First-principles data

Task: estimate the LDA result for a two-dimensional (2D) nanosheet of TaWS3Te [Cm] (1 layer) (remark: doubtful: it includes the strain energy of another functional's geometry).
Answer: formation energy per atom -0.83 eV per atom

Q: What does PBEsol give for W3CoNiAl3 [P-62c]?
A: The formation energy per atom is 0.03 eV per atom.